Simulation summary

hexagonal strontium rhodium phosphide Sr$_{5}$Rh$_{19}$P$_{12}$ (P$\bar{6}$2m, #189); r²SCAN; intraband plasma frequency: 1.44 eV; Fermi velocity v$_{F}$ (rms): 1.37 ×10⁵ m/s; interconnect figure of merit ρλ: 38.8 ×10⁻¹⁶ Ω m²; minimum plasma frequency: 1.01 eV; maximum Drude plasma frequency: 2.05 eV; ρλ product along the best axis: 20.3 ×10⁻¹⁶ Ω m²
tetragonal LaRhPtSn$_{2}$ intermetallic (P4/nmm, #129); r²SCAN; intraband plasma frequency: 3.61 eV; Fermi velocity v$_{F}$ (rms): 5.02 ×10⁵ m/s; interconnect figure of merit ρλ: 19.6 ×10⁻¹⁶ Ω m²; minimum plasma frequency: 1.84 eV; maximum Drude plasma frequency: 4.23 eV; ρλ product along the best axis: 14.3 ×10⁻¹⁶ Ω m²
ScZrRuRh (F-43m); r²SCAN; intraband plasma frequency: 3.74 eV; Fermi velocity v$_{F}$ (rms): 5.35 ×10⁵ m/s; interconnect figure of merit ρλ: 20.2 ×10⁻¹⁶ Ω m²
tetragonal Zr$_{2}$FeCoIr$_{2}$Al$_{2}$ (P$\bar{4}$m2, #115); r²SCAN; intraband plasma frequency: 2.29 eV; Fermi velocity v$_{F}$ (rms): 4.58 ×10⁵ m/s; interconnect figure of merit ρλ: 44.2 ×10⁻¹⁶ Ω m²; minimum plasma frequency: 2.29 eV; maximum Drude plasma frequency: 2.31 eV; ρλ product along the best axis: 44.1 ×10⁻¹⁶ Ω m²
monoclinic SrCa$_{2}$Ni$_{2}$ intermetallic (C2/c, #15); r²SCAN; intraband plasma frequency: 2.32 eV; Fermi velocity v$_{F}$ (rms): 2.92 ×10⁵ m/s; interconnect figure of merit ρλ: 30.1 ×10⁻¹⁶ Ω m²; minimum plasma frequency: 2.15 eV; maximum Drude plasma frequency: 2.50 eV; ρλ product along the best axis: 25.8 ×10⁻¹⁶ Ω m²
tetragonal YMg$_{2}$Al intermetallic (P4/mmm, #123); r²SCAN; intraband plasma frequency: 4.83 eV; Fermi velocity v$_{F}$ (rms): 6.41 ×10⁵ m/s; interconnect figure of merit ρλ: 14.4 ×10⁻¹⁶ Ω m²; minimum plasma frequency: 4.18 eV; maximum Drude plasma frequency: 5.13 eV; ρλ product along the best axis: 12.9 ×10⁻¹⁶ Ω m²
orthorhombic TaNiPd$_{2}$ intermetallic (Pmmn, #59); r²SCAN; intraband plasma frequency: 3.86 eV; Fermi velocity v$_{F}$ (rms): 4.02 ×10⁵ m/s; interconnect figure of merit ρλ: 14.6 ×10⁻¹⁶ Ω m²; minimum plasma frequency: 3.14 eV; maximum Drude plasma frequency: 4.18 eV; ρλ product along the best axis: 11.6 ×10⁻¹⁶ Ω m²
trigonal rubidium silver manganese bromide Rb$_{3}$AgMn$_{2}$Br$_{9}$ (P$\bar{3}$m1, #164); r²SCAN+U+rVV10; intraband plasma frequency: 1.56 eV; Fermi velocity v$_{F}$ (rms): 4.49 ×10⁵ m/s; interconnect figure of merit ρλ: 96.8 ×10⁻¹⁶ Ω m²; minimum plasma frequency: 1.54 eV; maximum Drude plasma frequency: 1.57 eV; ρλ product along the best axis: 95.4 ×10⁻¹⁶ Ω m²
orthorhombic chromium rhodium boride Cr$_{2}$RhB$_{2}$ (Immm, #71); r²SCAN; intraband plasma frequency: 2.40 eV; Fermi velocity v$_{F}$ (rms): 2.26 ×10⁵ m/s; interconnect figure of merit ρλ: 20.7 ×10⁻¹⁶ Ω m²; minimum plasma frequency: 2.06 eV; maximum Drude plasma frequency: 2.76 eV; ρλ product along the best axis: 16.2 ×10⁻¹⁶ Ω m²
monoclinic Ti$_{5}$Nb$_{2}$Mo$_{2}$ intermetallic (C2/m, #12); r²SCAN; intraband plasma frequency: 3.17 eV; Fermi velocity v$_{F}$ (rms): 2.26 ×10⁵ m/s; interconnect figure of merit ρλ: 12.1 ×10⁻¹⁶ Ω m²; minimum plasma frequency: 2.94 eV; maximum Drude plasma frequency: 3.51 eV; ρλ product along the best axis: 10.2 ×10⁻¹⁶ Ω m²
orthorhombic BaFe$_{2}$Al$_{3}$ intermetallic (Cmcm, #63); r²SCAN; intraband plasma frequency: 1.62 eV; Fermi velocity v$_{F}$ (rms): 1.81 ×10⁵ m/s; interconnect figure of merit ρλ: 37.4 ×10⁻¹⁶ Ω m²; minimum plasma frequency: 1.41 eV; maximum Drude plasma frequency: 1.97 eV; ρλ product along the best axis: 26.1 ×10⁻¹⁶ Ω m²
hexagonal LaMgZn$_{2}$ intermetallic (P6$_{3}$/mmc, #194); r²SCAN; intraband plasma frequency: 3.35 eV; Fermi velocity v$_{F}$ (rms): 5.33 ×10⁵ m/s; interconnect figure of merit ρλ: 25.0 ×10⁻¹⁶ Ω m²; minimum plasma frequency: 2.44 eV; maximum Drude plasma frequency: 4.67 eV; ρλ product along the best axis: 13.7 ×10⁻¹⁶ Ω m²
cubic ScHfMn$_{4}$ intermetallic (F$\bar{4}$3m, #216); r²SCAN; intraband plasma frequency: 2.99 eV; Fermi velocity v$_{F}$ (rms): 2.95 ×10⁵ m/s; interconnect figure of merit ρλ: 17.0 ×10⁻¹⁶ Ω m²
orthorhombic RuPt$_{2}$ intermetallic (Cmcm, #63); r²SCAN; intraband plasma frequency: 4.67 eV; Fermi velocity v$_{F}$ (rms): 3.26 ×10⁵ m/s; interconnect figure of merit ρλ: 8.26 ×10⁻¹⁶ Ω m²; minimum plasma frequency: 4.47 eV; maximum Drude plasma frequency: 4.87 eV; ρλ product along the best axis: 7.47 ×10⁻¹⁶ Ω m²
orthorhombic calcium aluminum silicide Ca$_{4}$Al$_{3}$Si (Pmm2, #25); r²SCAN; intraband plasma frequency: 3.17 eV; Fermi velocity v$_{F}$ (rms): 3.96 ×10⁵ m/s; interconnect figure of merit ρλ: 21.5 ×10⁻¹⁶ Ω m²; minimum plasma frequency: 2.05 eV; maximum Drude plasma frequency: 4.00 eV; ρλ product along the best axis: 15.8 ×10⁻¹⁶ Ω m²
CaPd3 (Pm-3m); r²SCAN; intraband plasma frequency: 4.34 eV; Fermi velocity v$_{F}$ (rms): 4.17 ×10⁵ m/s; interconnect figure of merit ρλ: 13.6 ×10⁻¹⁶ Ω m²